Calculated properties

## reaction Ir(acac)3(g) + 15/2 H2(g) → Ir(s) + 6 CO(g) + 9 CH4(g), acac: acetylacetonate
optB88-vdW//rev-vdW-DF2 results
remark: this method missed its lab check, putting depositions too far uphill
electronic reaction energy: -0.89 eV
reaction free energy with each gas at 1 bar (200 °C): -6.05 eV
reaction free energy with each gas at 1 bar (300 °C): -7.19 eV
reaction free energy with each gas at 1 bar (400 °C): -8.29 eV

## the reaction Ru(acac)3(g) + 3/2 CH3CH2OH(g) → Ru(s) + 3/2 CH3CHO(g) + 6 C2H4(g) + 3 CO2(g), acac: acetylacetonate
rev-vdW-DF2 results
remark: this method missed its lab check, putting depositions too far uphill
electronic reaction energy: 4.33 eV
reaction free energy with each gas at 1 bar (200 °C): -2.30 eV
reaction free energy with each gas at 1 bar (300 °C): -3.54 eV
reaction free energy with each gas at 1 bar (400 °C): -4.76 eV

## reaction MoCl5(g) + 5/2 chd(g) → Mo(s) + 5/2 C6H6(g) + 5 HCl(g), chd: 1,3-cyclohexadiene
RPBE//rev-vdW-DF2 results
remark: this method missed its lab check, putting depositions too far uphill
electronic reaction energy: -0.17 eV
reaction free energy with each gas at 1 bar (200 °C): -3.01 eV
reaction free energy with each gas at 1 bar (300 °C): -3.50 eV
reaction free energy with each gas at 1 bar (400 °C): -4.00 eV

## reaction Ni(iPr-dad)2(g) + 2 SiH3CH3(g) → NiSi2(s) + 8/3 CH3C(CH2)NH2(g) + 4/3 CH2CNH(g) + 11/3 C2H4(g) + 10/3 H2(g), iPr-dad: 1,4-diisopropyl-1,4-diazabutadiene
r²SCAN+rVV10//rev-vdW-DF2 results
remark: this method missed its lab check, putting depositions too far uphill
electronic reaction energy: 5.84 eV
reaction free energy with each gas at 1 bar (200 °C): -0.81 eV
reaction free energy with each gas at 1 bar (300 °C): -2.06 eV
reaction free energy with each gas at 1 bar (400 °C): -3.30 eV